DFT results

Au₈Cu in I4/mmm, #139
functional: WC
density of states N(E) averaged over approximately EF ± 0.4 eV: 0.280 states/eV per atom

Ni₁₀Sn₃ in P6₃/m, #176, indium on the tin site, 1 in 6
functional: optB88-vdW
density of states N(E) averaged over approximately EF ± 0.4 eV: 1.177 states/eV per atom